| Crystal | Symmetry | System | Functional | Remark | Result |
|---|---|---|---|---|---|
| low-cristobalite SiO2(101) (single-silanol coverage: 4.9 nm⁻²) | - | band of the antisymmetric deformation of CH3 bonded to Si (6 modes per cell) at the reacting site before the step O-SiMe3* + GaMe3 → O-GaMe2* + SiMe4 (earlier: SiMe3(NMe2) binds at O-H and loses NMe2 as HNMe2), 1.6 nm² per periodic cell | rev-vdW-DF2 | not checked against measurements | infrared intensity per cell for polarization perpendicular to the surface 8.7 km/mol |
| amorphous Ga-Zn oxide (Ga:Zn = 5:1) | - | Zn atom (bonded to 4 O; to 5 O without the defect; 2.26 Å from the defect) at an O vacancy (charge 0; the missing O was bonded to 2 Ga and 1 Zn; nearest metals Ga at 1.6 Å, Ga at 1.6 Å, Zn at 2.3 Å, Ga at 2.9 Å and Ga at 3.2 Å) | r²SCAN | such values missed their lab check; a learned potential made the glass | zinc-67 quadrupolar coupling C_Q -14.1 MHz; quadrupolar asymmetry 0.68 |
| 3R-MoS2 | R3m | I on S's site, on the 3a site with 3 Mo neighbours at a mean 2.40 Å | r2SCAN+rVV10 | - | distance between I and its nearest neighbor Mo in the -1 charge state 2.82 Å; I displacement from the ideal lattice site, charge state -1 0.51 Å |
| uncharged 180° domain wall in a CuInP2S6-type monolayer of CuGaP2S6 | - | started between two rows of mobile ions, two walls per 2 cells | r2SCAN+rVV10 | not checked against measurements; the wall may be at a saddle, and functionals differ widely | domain-wall energy per unit length (negative when stripes are favoured) -8.00 meV/Å; ratio of the peak polar displacement between domain walls to that of the monodomain layer 1.01 |
| wurtzite AlN with 16.7% Mg and 16.7% Hf on the cation sublattice | - | (0001) film, equibiaxial strain -2%, one SQS realization, cell contents Al32Mg8Hf8N48 | HSE06 on r2SCAN+rVV10 geometries | this method missed its lab check | theoretical band gap (counting any defect levels) 3.37 eV |
| ferroelectric Pca2_1 HfO2(001) film sandwiched between Mo(110) electrodes under short-circuit conditions | - | 8 cation planes thick, bcc Mo strained to fit the film, abrupt single-domain model, polarization counted from cubic fluorite, with 1/2 N added for each outermost cation at its top interface, polarized toward the top interface, planes counted from the interface that the polarization points away from | r2SCAN+rVV10 | not checked against measurements | mean QTAIM charge of the cations in cation plane 1 2.44 e; mean QTAIM charge of the cations in cation plane 2 2.66 e; mean QTAIM charge of the cations in cation plane 3 2.66 e; mean QTAIM charge of the cations in cation plane 4 2.66 e; mean QTAIM charge of the cations in cation plane 5 2.66 e; mean QTAIM charge of the cations in cation plane 6 2.66 e |
| germanium-I | - | substitutional C impurity paired with a substitutional Bi impurity, at the measured lattice, charge -1, atom: Ge with 1 C at 1.98 Å and 3 Ge at 2.43 to 2.52 Å, 2.0 Å from the defect | HSE06 ΔSCF on r2SCAN geometries | such values missed their lab check; one k-point can split like atoms by about 0.3 eV | ΔBE(Ge 2p) vs. defect-free bulk -0.03 eV |
| ferroelectric Pca2_1 Hf0.5Zr0.5O2(001) film sandwiched between Mo(110) electrodes under short-circuit conditions | - | 8 cation planes thick, ordered alloy, bcc Mo strained to fit the film, abrupt single-domain model, polarization counted from cubic fluorite, with Nb in place of all the outermost cations and 1/2 O added for each outermost cation at its top interface | TASK on r2SCAN+rVV10 geometries | not checked against measurements; such voltages were far off in lab checks, mostly with the wrong sign | built-in potential at zero displacement field (top minus bottom electron barrier) 0.45 V |
| diamond (space group Fd-3m) doped with 0.781 at.% substitutional tellurium on carbon sites (1.4×10²¹ atoms/cm³) | - | periodic impurity array (q = 0), undoped r2SCAN latt. params., site sym. 3m, w/o SOC | HSE06 on r2SCAN geometries | not checked against measurements; another form is close in energy, and other methods may prefer it; one dopant per cell can't show mixed charge states | number of free carriers per dopant atom in the host bands 0.00 |
| clean GaAs(110) | - | surface Ga atom (bonded to 3 As, and to O of the adsorbate; 0.4 Å below the adsorbate-free surface's top heavy atom; one of 2 alike) beside intact adsorbed O3, adsorption density 0.74 nm⁻² | HSE06 ΔSCF on r2SCAN+rVV10 geometries | its lab check passed, but had no case like this; at best metastable, as a reacted form is lower; a bond of the surface opens | Ga 2p3/2 CLS relative to the substrate component 0.30 eV |
| ZrO2 (monoclinic, (010) orientation) between TiN(001) electrode layers | - | added Cl atom (bonded to 2 Zr at 2.53 to 2.61 Å and 1 Ti at 2.54 Å; 2.3 Å into the monoclinic ZrO2(010) from the electrode's outer plane) at Cl on O's site (2.3 Å into the monoclinic ZrO2(010) from the electrode's outer plane) in a stack | r²SCAN | one small model of the interface; the stack has a lower, rebuilt form; includes a wider rearrangement of the stack; the stack's own moments are left out | q_Bader(Cl) in the ground state -0.73 e; number of extra electrons on the core-ionised atom in bands within approximately 1 eV of the Fermi level 0.02 |
| antiferroelectric orthorhombic (Pbca) Hf0.5Zr0.5O2 doped with nitrogen at 3.12% of the anion sites and compensated by vacancies at 1.56% of the oxygen sites | - | +2% biaxial strain relative to the polar phase's (111) plane, lowest-energy orientation for this phase, one Hf16Zr16O61N2 SQS cell | r2SCAN+rVV10 | not checked against measurements | relative energy with respect to the ferroelectric Pca2_1 film -5.4 meV per formula unit |